With r²SCAN, we obtain for Zr3Ni4Sb2As2 (space group I-42m) a formation energy of -0.74 eV per atom.